{"formula": "CoSi", "sg": "P213", "case": "free-standing 0.66 nm thick (100) film, 12 atomic layers, both faces Co/Si-terminated and cut 0.87 Å above the next Co/Si layer, with 5.2 F atoms/nm² adsorbed in an ordered layer on the top face, 300 K, current along the less conductive in-plane <100> axis", "xc": "PBEsol on rescaled r2SCAN geometries", "remark": "not checked against measurements; functionals differ widely on its moments", "ballistic conductance per width (Fermi level shifted by -0.2 eV) [G₀/nm]": 1.55, "ballistic conductance per width (Fermi level shifted by -0.1 eV) [G₀/nm]": 1.72, "ballistic conductance per width (Fermi level shifted by +0.1 eV) [G₀/nm]": 3.24, "ballistic conductance per width (Fermi level shifted by +0.2 eV) [G₀/nm]": 3.09}
{"formula": "tetragonal Mo2N", "sg": "I4_1/amd", "case": "free-standing 0.43 nm thick (100) film, [010] transport, 2 ML slab, 300 K", "xc": "PBEsol on rescaled r2SCAN geometries", "remark": "not checked against measurements", "ballistic conductance per width (Fermi level shifted by -0.2 eV) [G₀/nm]": 5.09, "ballistic conductance per width (Fermi level shifted by -0.1 eV) [G₀/nm]": 6.72, "ballistic conductance per width (Fermi level shifted by +0.1 eV) [G₀/nm]": 5.71, "ballistic conductance per width (Fermi level shifted by +0.2 eV) [G₀/nm]": 5.43}
{"formula": "hexagonal Ru", "sg": "P6_3/mmc", "case": "free-standing 0.7 nm thick (10-10) film, 6 atomic layers thick, both surfaces Ru-terminated and cut 0.78 Å above the subsurface layer, ordered F overlayer of 8.7 atoms nm⁻² on top, T = 300 K, current in the [1-210] direction", "xc": "r2SCAN meta-GGA", "remark": "not checked against measurements; magnetic here, unlike the bulk, perhaps spuriously; functionals differ widely on its moments", "ballistic conductance per width (Fermi level shifted by -0.2 eV) [G₀/nm]": 11.9, "ballistic conductance per width (Fermi level shifted by -0.1 eV) [G₀/nm]": 12.4, "ballistic conductance per width (Fermi level shifted by +0.1 eV) [G₀/nm]": 12.5, "ballistic conductance per width (Fermi level shifted by +0.2 eV) [G₀/nm]": 11.8}
{"formula": "IrSi", "sg": "Pnma", "case": "free-standing 0.63 nm thick (001) film, 8 atomic layers, both faces Si-terminated and cut 0.89 Å above the next Ir layer, 300 K, current along [010]", "xc": "PBEsol on rescaled r2SCAN geometries", "remark": "not checked against measurements", "ballistic conductance per width (Fermi level shifted by -0.2 eV) [G₀/nm]": 5.66, "ballistic conductance per width (Fermi level shifted by -0.1 eV) [G₀/nm]": 3.88, "ballistic conductance per width (Fermi level shifted by +0.1 eV) [G₀/nm]": 5.26, "ballistic conductance per width (Fermi level shifted by +0.2 eV) [G₀/nm]": 5.78}
{"formula": "cubic Mo", "sg": "Im-3m", "case": "free-standing 0.73 nm thick (111) film, slab of 8 atomic layers, ordered H adlayer (5.8 atoms/nm²) on the top surface, 300 K, transport along [1-21]", "xc": "RPBE on rescaled r2SCAN geometries", "remark": "not checked against measurements", "ballistic conductance per width (Fermi level shifted by -0.2 eV) [G₀/nm]": 5.91, "ballistic conductance per width (Fermi level shifted by -0.1 eV) [G₀/nm]": 5.64, "ballistic conductance per width (Fermi level shifted by +0.1 eV) [G₀/nm]": 5.17, "ballistic conductance per width (Fermi level shifted by +0.2 eV) [G₀/nm]": 4.25}
{"formula": "cubic Ag", "sg": "Fm-3m", "case": "free-standing 4.03 nm thick (111) film, [1-21] transport, 17 ML slab, 300 K", "xc": "r2SCAN meta-GGA", "remark": "not checked against measurements", "ballistic conductance per width (Fermi level shifted by -0.2 eV) [G₀/nm]": 42.9, "ballistic conductance per width (Fermi level shifted by -0.1 eV) [G₀/nm]": 43.2, "ballistic conductance per width (Fermi level shifted by +0.1 eV) [G₀/nm]": 43.8, "ballistic conductance per width (Fermi level shifted by +0.2 eV) [G₀/nm]": 44.1}
{"formula": "cubic RuAl", "sg": "Pm-3m", "case": "free-standing 1.9 nm thick (110) film, slab of 9 atomic layers, ordered O adlayer (7.9 atoms/nm²) on the top surface, 300 K, transport along [1-10]", "xc": "PBEsol on rescaled r2SCAN geometries", "remark": "not checked against measurements; functionals differ widely on its moments", "ballistic conductance per width (Fermi level shifted by -0.2 eV) [G₀/nm]": 21.4, "ballistic conductance per width (Fermi level shifted by -0.1 eV) [G₀/nm]": 20.8, "ballistic conductance per width (Fermi level shifted by +0.1 eV) [G₀/nm]": 18.4, "ballistic conductance per width (Fermi level shifted by +0.2 eV) [G₀/nm]": 16.6}
{"formula": "tetragonal WSi2", "sg": "I4/mmm", "case": "free-standing 0.68 nm thick (110) film, slab of 3 atomic layers, ordered F adlayer (5.6 atoms/nm²) on the top surface, 300 K, transport along [1-10]", "xc": "RPBE on rescaled r2SCAN geometries", "remark": "not checked against measurements", "ballistic conductance per width [G₀/nm]": 4.80, "ballistic conductance per cross-sectional area [×10¹⁵ S/m²]": 0.541, "ratio to the bulk's ballistic conductance per area": 4.07, "ratio to the bulk's conductivity (at the same constant relaxation time)": 2.12, "share of the ballistic conductance in the majority spin channel [%]": 51, "ratio to the clean film's ballistic conductance (along the same crystal direction)": 0.657}
{"formula": "tetragonal TaP", "sg": "I4_1md", "case": "free-standing 1.09 nm thick (112) film, 10 atomic layers thick, inequivalent surfaces, Ta termination on top, current in the [1-10] direction at 300 K", "xc": "r2SCAN meta-GGA", "remark": "not checked against measurements; magnetic here, unlike the bulk, perhaps spuriously; functionals differ widely on its moments", "ballistic conductance per width [G₀/nm]": 2.23, "ballistic conductance per cross-sectional area [×10¹⁵ S/m²]": 0.159, "ratio to the bulk's ballistic conductance per area": 2.95, "ratio to the bulk's conductivity (at the same constant relaxation time)": 0.805, "share of the ballistic conductance in the majority spin channel [%]": 47}
{"formula": "cubic Al3Sc", "sg": "Pm-3m", "case": "free-standing 1.02 nm thick (100) film, 5 atomic layers thick, Al-terminated top and bottom, top side covered with 6 ordered F adatoms per nm², current in the [011] direction at 300 K", "xc": "RPBE on rescaled r2SCAN geometries", "remark": "not checked against measurements", "ballistic conductance per width (Fermi level shifted by -0.2 eV) [G₀/nm]": 5.71, "ballistic conductance per width (Fermi level shifted by -0.1 eV) [G₀/nm]": 5.45, "ballistic conductance per width (Fermi level shifted by +0.1 eV) [G₀/nm]": 4.77, "ballistic conductance per width (Fermi level shifted by +0.2 eV) [G₀/nm]": 6.22}
{"formula": "Ir", "sg": "Fm-3m", "case": "free-standing 0.77 nm thick (100) film, 4 atomic layers, with 6.7 Cl atoms/nm² adsorbed in an ordered layer on the top face, 300 K, current along [011]", "xc": "r2SCAN meta-GGA", "remark": "not checked against measurements", "ballistic conductance per width [G₀/nm]": 13.7, "ballistic conductance per cross-sectional area [×10¹⁵ S/m²]": 1.38, "ratio to the bulk's ballistic conductance per area": 0.689, "ratio to the bulk's conductivity (at the same constant relaxation time)": 0.398, "ratio to the clean film's ballistic conductance (along the same crystal direction)": 0.622}
{"formula": "cubic CoAl", "sg": "Pm-3m", "case": "free-standing 1.8 nm thick (110) film, [001] transport, 9 ML slab, 300 K", "xc": "r2SCAN on rescaled PBEsol geometries", "remark": "not checked against measurements", "ballistic conductance per width [G₀/nm]": 12.5, "ballistic conductance per cross-sectional area [×10¹⁵ S/m²]": 0.539, "ratio to the bulk's ballistic conductance per area": 1.30, "ratio to the bulk's conductivity (at the same constant relaxation time)": 1.00}